DFT results

With PBEsol, we obtain for a (100) slab of CoNi2Au3Sn6 (C2/m) (12.7 Å slab) an electron work function of 4.6 eV.
Calculations on a (100) film of Sc5SbSe5 (roughly 12 angstroms thick, using the ordered phase's crystallographic axes, outermost scandium atoms replaced by aluminum) with PBEsol yield an electron work function of 5.3 eV.
With TM, we obtain for a (110) slab of CaMgAuIn (Cmc21) (8.2 Å slab) an electron work function of 4.0 eV.
Calculations on a (100) slab of ScPt2Si2 (P4/nmm) (9.7 Å slab) with r²SCAN yield an electron work function of 4.5 eV.
With LDA, we obtain for a (001) slab of IrIn2O6 (P42/mnm) (9.8 Å slab) (remark: doubtful) an electron work function of 5.0 eV.
With HSE06, we obtain for a (110) slab of Fe5Pt2PdNi2 (P4/mmm) (7.4 Å slab) (remark: doubtful) an electron work function of 4.6 eV.
With HSE12, we obtain for the (101) surface of Sc2HfP2 (P4/mbm) (12.7 Å film) an electron work function of 3.7 eV.
Calculations on a (110) film of HfAl (thickness of about 12 Å, with substitution of the outermost Hf by Ta) with PBEsol yield an electron work function of 3.9 eV.
Calculations on a (001) slab of BaCuGa2 (Cmcm) (3.5 Å slab) with HSE06 yield an electron work function of 3.6 eV.
Calculations on the (10-11) surface of Ba2Ag6In (P-3m1) (8.2 Å film) with BLYP yield an electron work function of 2.6 eV.
Calculations on a (001) film of SrGe (ca. 10 Å thick) with r²SCAN yield an electron work function of 2.9 eV.
With r2SCAN+SOC, we obtain for a (100) slab of BaPdInSn2 (I4mm) (4.8 Å slab) an electron work function of 3.6 eV.
Calculations on a (10-10) slab of PdNiIn3 (P-3m1) (11.5 Å slab) with HSEsol yield an electron work function of 4.5 eV.
With r²SCAN, we obtain for the (010) surface of Mo3Ag (Cmmm) (8.7 Å film) an electron work function of 4.5 eV.
Calculations on a (100) slab of La3Fe2B2N3 (I4/mmm) (5.5 Å slab) with LDA yield an electron work function of 3.0 eV.
Calculations on a sheet of NbTe2 (P-6m2) (3-layer-thick film) with r²SCAN yield an electron work function of 5.2 eV.
With r2SCAN+SOC, we obtain for a (110) slab of ZrTaIr2 (P4/mmm) (6.3 Å slab) an electron work function of 4.2 eV.
With HSE06, we obtain for a (010) slab of Mg2Pt3Pd8 (P-1) (11.8 Å slab) an electron work function of 4.6 eV.
With r²SCAN, we obtain for a (11-20) slab of YVN2 (P63/mmc) (7.7 Å slab) (remark: doubtful) an electron work function of 2.6 eV.
Calculations on the (101) surface of Ti3Mo2Zn (P4/mmm) (6.0 Å film) with HSE06 yield an electron work function of 3.3 eV.
Calculations on a (100) slab of Au3Ag8 (C2/m) (13.1 Å slab) with AM05 yield an electron work function of 4.1 eV.
Calculations on a (110) slab of CaYIr (F-43m) (11.9 Å slab) with PBEsol yield an electron work function of 3.1 eV.
Calculations on the (001) surface of Nb4O5 (P42/nmc) (7.2 Å film) with BLYP yield an electron work function of 3.5 eV.
With PBEsol, we obtain for a neutral S-on-P antisite in a sheet of AuPS2 (32-atom cell) (remark: doubtful) an electron work function of 5.1 eV.
With LDA, we obtain for a (110) slab of ordered Zr0.5Ti0.5Pd (P4/mmm) (6.5 Å slab) an electron work function of 3.7 eV.
Calculations on a (010) slab of Hf4NbC2N3 (Cm) (9.0 Å slab) with r2SCAN+D3(BJ) yield an electron work function of 2.5 eV.
Calculations on a (10-10) slab of Mg3Y3CuGe2 (P-62m) (18.6 Å slab) with WC yield an electron work function of 2.6 eV.
With BEEF-vdW, we obtain for a (010) slab of SrPtCuAl5 (Imm2) (14.6 Å slab) an electron work function of 4.0 eV.
With PBEsol, we obtain for a (100) slab of BaCrS2 (P4/nmm) (9.1 Å slab) an electron work function of 3.3 eV.
Calculations on a (001) slab of Ag8Al (I4/mmm) (4.1 Å slab) with HISS (remark: doubtful) yield an electron work function of 4.2 eV.
Calculations on a (10-10) slab of Y3NiIn2Ga3 (P-62m) (18.4 Å slab) with PBEsol yield an electron work function of 3.6 eV.
With r²SCAN, we obtain for a (001) slab of IrNi (I41/amd) (11.2 Å slab) an electron work function of 5.4 eV.